Simulation summary

the NiAs-type CrTe(11$\bar{2}$0) surface (t$_{film}$ = 6.1 Å) was studied in GGA-PBEsol, where its net magnetic moment μ equals 1.82 Bohr magnetons per atom.

CaMnO$_{3}$ [Pnma] was studied in GGA-PBEsol (remark: not the ground state), where its net magnetic moment μ equals 0.60 Bohr magnetons per atom.